DFT results

1. cleavage of the Si–O bond by H3PO4 in water for the SiF3-OGe(OH)3 cluster model of oxidized SiGe, 3 added explicit waters, c(etchant) = 1 mol/L, along the associative path: PBE0-D3(BJ)/SMD//B3LYP-D4 (remark: this method missed its lab check) Gibbs energy barrier at 25 °C (largest rise from the reactants or any minimum reached first) 35.6 kJ/mol, log10 of the Eyring rate per bond in s⁻¹ (25 °C, 1 mol/L of etchant) 6.6
2. Si–Pd pair (neutral atoms, isolated), lowest electronic state found, head-on collision, vs. center-of-mass energy: scalar-relativistic Hartree-Fock (remark: not checked against measurements) distance of closest approach (at 1 eV) 1.776 Å, distance of closest approach (at 3 eV) 1.654 Å, distance of closest approach (at 10 eV) 1.458 Å, distance of closest approach (at 30 eV) 1.243 Å, distance of closest approach (at 100 eV) 1.001 Å, distance of closest approach (at 300 eV) 0.772 Å
3. the gas-phase reaction CH3N(CH3)CH2CHCH2 → HN(CH3)2 + CH2CCH2: RPBE//PBE0-D3(BJ) (remark: not checked against measurements) reaction enthalpy at 298 K 71.5 kJ/mol
4. antipolar orthorhombic (Pbca) ZrO2 doped with 3.12 cat.% Sn, zero stress, one Zr31SnO64 special quasirandom structure (SQS): r2SCAN+rVV10 (remark: not checked against measurements) shortest edge of the pseudocubic cell 5.031 Å, middle edge of the pseudocubic cell 5.082 Å, longest edge of the pseudocubic cell 5.258 Å
5. cleavage of the Si–Si bond in the Si cluster model Si(SiH3)2(OH)-SiH3 by HF in water, no further explicit waters, etchant at 1 mol/L, direct path with no adduct: PBE0-D3(BJ)/SMD//B3LYP-D4 (remark: this method missed its lab check) Gibbs energy barrier at 25 °C (largest rise from the reactants or any minimum reached first) 162.9 kJ/mol, log10 of the Eyring rate per bond in s⁻¹ (25 °C, 1 mol/L of etchant) -15.7
6. fluorinated α-Al2O3(0001), with 10.2 F per nm², reaction Al(CH3)* + F* + CH4(g) → Al(CH3)2* + HF(g) at a top Al atom (originally bonded to 3 F and 3 O), in a rebuilt form of the surface, 1.37 nm² cell: RPBE//r2SCAN+rVV10 (remark: not checked against measurements; a state may be metastable; the starting site has a lower form; the surface has many rebuilt forms, and lower ones may exist) reaction energy of the ligand's uptake 3.18 eV
7. gaseous AlBr3(thf)⁺, doublet, cation of: tribromo(tetrahydrofuran)aluminium: ωB97X-D3(BJ) shortest Al-Br distance (center to ligand) 2.197 Å, longest Al-Br distance (center to ligand) 2.327 Å, Al-O distance 1.810 Å, smallest Br-Al-Br angle 77 degrees, largest Br-Al-Br angle 124 degrees, smallest Br-Al-O angle 108 degrees
8. intermediate in the aqueous oxidation of the Si-Si bond of Si(OH)F2-SiH3 (a cluster model of silicon) by peracetic acid, 3 further explicit waters, etchant at 1 mol/L, multistep oxidation; at this point: adduct: ωB97M-V/SMD//B3LYP-D4 Si-Si Wiberg bond order (bond to the leaving group) 0.85, intrinsic atomic orbital charge on the central Si 1.62 e, intrinsic atomic orbital charge on the leaving Si 0.28 e
9. wurtzite AlN with Zn on 8.33% of the cation sites and Si on 8.33% of the cation sites, (0001) film at +1% biaxial strain, one quasi-random Al40Zn4Si4N48 cell, single domain: DFT (r2SCAN) (remark: not checked against measurements) piezoelectric constant e33 1.53 C/m², piezoelectric constant e31 -0.48 C/m², piezoelectric constant e15 -0.23 C/m², piezoelectric constant e31,f of a clamped film -0.93 C/m²
10. rock-salt AlN doped with 37.5 at.% Sc (cation basis), zero stress, one Al30Sc18N48 special quasirandom structure (SQS): r2SCAN+rVV10 mean Bader charge of Al 2.52 e, mean Bader charge of Sc 1.89 e, mean Bader charge of N -2.29 e
11. non-crystalline SiOCN with 11 atom % H (represented by Si40O40N18C10H14), reaction Si-O + H2 → Si-H + H-O of one molecule with one Si-O bond, lowest of all such bonds tested: r2SCAN+rVV10 (remark: this method missed its lab check on reaction energies; the glass is a bond-switching model) reaction energy (from the free gas and the empty glass, negative if favourable) 0.03 eV
12. SiI* decomposition to I* and Si* over the silicon-terminated (111) facet of C54 TiSi2: harmonic transition-state theory on RPBE//rev-vdW-DF2 (remark: the surface itself rearranges; the saddle is mainly another motion than the bond's breaking) log10 of the backward rate constant in s⁻¹ (300 °C, per site at unit coverages) 7.3
13. a-SiO2, 1.4 free OH per square nanometre, ligand transfer O* + SF4 → O-SF3* + F*, which hands F to a top Si atom (originally bonded to 4 O), 1.45 nm² surface cell: rev-vdW-DF2//r2SCAN+rVV10 (remark: not checked against measurements; one patch of a glass that a learned potential made; the site is in a strained three-membered ring; the surface is metastable, as it has a lower form) activation barrier (from the adsorbed state) 0.61 eV, transition-state energy (relative to the separated reactants) 0.18 eV, overall barrier (largest rise from any state to a later one) 0.61 eV
14. cubic AlIr (Pm-3m, no. 221), Si(Al) center: DFT (r2SCAN) relaxation volume (216-site supercell) -0.6 Å³, distance from the defect atom to the nearest Ir atom 2.55 Å, Bader charge of the Si defect atom 1.26 e
15. reaction Ru(Me-amd)2(CO)2(g) + 5 CH3CH2OH(g) → Ru(s) + 5 CH3CHO(g) + 2 CH2CO(g) + 2 N2(g) + 6 CH4(g), Me-amd: N,N'-dimethylacetamidinate: rev-vdW-DF2 (remark: this method missed its lab check, putting depositions too far uphill) electronic reaction energy 2.36 eV, reaction free energy with each gas at 1 bar (200 °C) -5.02 eV, reaction free energy with each gas at 1 bar (300 °C) -6.32 eV, reaction free energy with each gas at 1 bar (400 °C) -7.60 eV
16. diffusion of the Ni self-interstitial along the Σ7 (321)[-111] symmetric tilt grain boundary in CsCl-type NiAl: DFT (r2SCAN) (remark: not checked against measurements; may depend on the cell's width) migration barrier (along [1-45]) 1.50 eV, migration barrier in the easiest direction minus the bulk's 0.33 eV, migration barrier in the easiest direction minus the bulk's, plus the segregation energy -3.00 eV
17. one Ir atom on a perfect, vacancy-free 1T-HfS2 ML sheet (freestanding), adatom at its adsorption site, supercell with 48 sheet atoms: HSE06+rVV10 on r2SCAN+rVV10 geometries highest filled level relative to the vacuum (on the atom's side) -6.19 eV, lowest empty level relative to the vacuum (on the atom's side) -5.13 eV
18. cubic CoSi (P213, no. 198), freestanding 0.88-nm-thick (100)-oriented thin film, thickness: 16 atomic layers, termination on both faces: Co/Si cut 0.87 Å above the next Co/Si layer, temperature: 300 K, current direction: more conductive in-plane <100>: RPBE on rescaled r2SCAN geometries (remark: not checked against measurements; functionals differ widely on its moments) ballistic conductance per width (Fermi level shifted by -0.2 eV) 4.28 G₀/nm, ballistic conductance per width (Fermi level shifted by -0.1 eV) 3.92 G₀/nm, ballistic conductance per width (Fermi level shifted by +0.1 eV) 4.67 G₀/nm, ballistic conductance per width (Fermi level shifted by +0.2 eV) 4.00 G₀/nm
19. shorted capacitor of wurtzite Al0.67Sc0.33N (0001) on Pt(111) and under Ti-ended TiN(111), 8 cation planes thick, ordered alloy with zigzag chains of the rarer cation, fcc Pt and rock-salt TiN strained to fit the film, abrupt single-domain model, polarized toward the top interface: HSE06 band edges on the r2SCAN+rVV10 line-up (remark: this method missed its lab check; the top electrode is strained by up to 5.6%) electron barrier (interface that the polarization points away from) 2.22 eV, electron barrier (interface that the polarization points toward) 2.08 eV, hole barrier (interface that the polarization points away from) 1.99 eV, hole barrier (interface that the polarization points toward) 2.13 eV
20. cubic Cu (Fm-3m, no. 225), freestanding 3.92-nm-thick (111)-oriented thin film, thickness of 19 atomic planes: RPBE on rescaled r2SCAN geometries (remark: not checked against measurements) excess energy over the bulk crystal (0 K) 0.042 eV/atom, excess energy per nominal surface area (0 K) 1.09 J/m²
21. Si-for-Hf substitution in a metal-insulator-metal structure (TiN(111) electrodes, orthorhombic Hf0.5Zr0.5O2, 5.6 excess O per nm²), 2.0 Å from the electrode's outer plane at interface 1, at a site bonded to 7 O, 6.3×10¹³ per cm²: hybrid DFT (HSE06) (remark: one site in one model; the defect moves or rebonds away from this site; run without spin) number of Bader electrons that the electrode gains from the defect -0.65, Bader charge of the Si atom 0.81 e
22. wurtzite AlN co-doped with Li (4.17% of cation sites) and Ti (8.33% of cation sites), zero stress, one Al42Ti4Li2N48 special quasirandom structure (SQS): DFT (PBEsol) static permittivity perpendicular to c (at fixed strain) 9.13, static permittivity along c (at fixed strain) 11.31
23. aqueous conversion of [NbO(O2)2(H2O)2]⁻ (pentagonal bipyramidal, singlet, ligand bound by 4 O) to [Nb(O2)2(OH)2(H2O)]⁻ (pentagonal bipyramidal, singlet, ligand bound by 4 O), balanced by liquid water; ligand, in any protonation state: peroxide: ωB97M-V/SMD//B3LYP-D4 with 12 explicit outer waters and a learned potential's vibrations (remark: not checked against measurements; unsure by about 10 kJ/mol) standard Gibbs energy change at 25 °C 4.0 kJ/mol
24. cluster of 6 Al atoms on adsorbate-free Ge(100) in the p(2×2) buckled-dimer reconstruction, without surface reaction: rev-vdW-DF2 (remark: the same calculation in r2SCAN+rVV10 missed its lab check; may include a change of the surface itself; an atom lies within the surface; a larger cell may hold a lower, longer shape; the flat form isn't level) energy of the heaped or upright form less the flat-lying form 0.34 eV
25. amorphous Si3N4 with 4.3 NH2 and 4.3 NH per nm², reaction SiH2I2 → SiH2I* + I*, 1.16 nm² cell, gas at 10 Pa: transition-state theory on rev-vdW-DF2//r2SCAN+rVV10 (remark: this method missed its lab check on sticking probabilities; its edge-sharing tetrahedra may be unusually reactive; one patch of a glass that a learned potential made; the adsorbed molecule has a nearly broken bond; the product can fall back, so it assumes a further step that takes 1 s; the slab has a lower form; with estimated vibrations) log10 of the net rate per site in s⁻¹, ignoring competing reactions (150 °C) -5.4, log10 of the net rate per site in s⁻¹, ignoring competing reactions (250 °C) -7.3, log10 of the net rate per site in s⁻¹, ignoring competing reactions (350 °C) -8.5, log10 of the net rate per site in s⁻¹, ignoring competing reactions (450 °C) -9.5
26. Mo(NH2)(HF)F* → Mo(NH2)F* + HF* on the Mo/N-terminated β-Mo2N(001) surface: harmonic transition-state theory on optB88-vdW//rev-vdW-DF2 (remark: the same calculation in rev-vdW-DF2 missed its lab check on barriers) log10 of the forward rate constant in s⁻¹ (200 °C) 12.0, log10 of the forward rate constant in s⁻¹ (300 °C) 12.1, log10 of the forward rate constant in s⁻¹ (400 °C) 12.3, log10 of the backward rate constant in s⁻¹ (300 °C, per site at unit coverages) 12.0
27. He–Zr pair (neutral atoms, isolated), lowest electronic state found, relative to the separated-atom limit: scalar-relativistic CCSD(T) (remark: not checked against measurements) interaction energy (2.2 Å apart) 0.412 eV, interaction energy (2.4 Å apart) 0.346 eV
28. WSi2 (I4/mmm), Cu on W's site: r2SCAN + defect scattering theory (remark: not checked against measurements; only the initial slope, as a whole at.% may add far less) residual resistivity in the dilute limit (averaged over directions) 85.2 μΩ cm per at.%, residual resistivity in the dilute limit (along a) 116 μΩ cm per at.%, residual resistivity in the dilute limit (along c) 23.9 μΩ cm per at.%
29. P in place of one Mo atom 2.1 Å below the Mo(110) surface: rev-vdW-DF2 height of P above the clean surface's top atoms -2.19 Å, displacement of P from the lattice site 0.06 Å, distance from P to the nearest Mo 2.60 Å, Bader charge of P -0.83 e, largest displacement of a host atom 0.12 Å
30. interstitial O near the interface of amorphous Al2O3 on amorphous InGaZnO4, 2.3 Å into the amorphous InGaZnO4 from interface 1, bonded to 2 O at charge +2, bonded to 2 Ga + 1 Zn at charge -2, Fermi level at the VBM of amorphous InGaZnO4, against O2 molecules: HISS (remark: one site in one model; the defect moves or rebonds away from this site; not checked against measurements) formation energy (charge 0) 0.56 eV
31. the transition state of the gas-phase ligand exchange RuCl2(CO)3 + Si2H6 → RuHCl(CO)3 + SiH3SiH2Cl, singlet path: ωB97X-D3(BJ) Ru-Cl distance (breaking bond) 2.41 Å, Ru-Cl Mayer bond order (breaking bond) 0.54, Si-H distance (breaking bond) 2.15 Å, Si-H Mayer bond order (breaking bond) 0.17, Ru-H distance (forming bond) 1.62 Å, Ru-H Mayer bond order (forming bond) 0.72
32. the gas-phase ion-pair formation e⁻ + In(MeCp)Me2 → In(MeCp)Me⁺ + CH3⁻ + e⁻: ωB97M-V//ωB97X-D3(BJ) (remark: not checked against measurements) thermochemical threshold energy at 0 K 8.17 eV